We ran r2SCAN on manganese iron ruthenium germanide (MnFeRuGe) in F-43m, No. 216 and found that its elastic stiffness C11 is 225 GPa, its elastic stiffness C12 is 129 GPa and its elastic stiffness C44 is 130 GPa.
When C13H13ClN4O in P-1 is calculated with r²SCAN+rVV10, the elastic stiffness C44 is 9.6 GPa, the elastic stiffness C55 is 5.5 GPa, the elastic stiffness C66 is 8.8 GPa, the elastic stiffness C14 is -2.7 GPa, the elastic stiffness C15 is 2.0 GPa and the elastic stiffness C16 is -6.4 GPa.
We ran r²SCAN+rVV10 on vanadium telluride (VTe3) in P2_1/m, No. 11 and found that its elastic stiffness C11 is 32.1 GPa, its elastic stiffness C12 is 10.0 GPa, its elastic stiffness C13 is 11.8 GPa, its elastic stiffness C22 is 79.0 GPa, its elastic stiffness C23 is 7.6 GPa and its elastic stiffness C33 is 34.8 GPa.
When calcium iridium gold carbide (Ca2IrAuC) in P4/mmm, No. 123 is calculated with r2SCAN, the elastic stiffness C11 is 136 GPa, the elastic stiffness C12 is 25.7 GPa, the elastic stiffness C13 is 27.8 GPa, the elastic stiffness C33 is 445 GPa, the elastic stiffness C44 is 22.0 GPa and the elastic stiffness C66 is 29.0 GPa.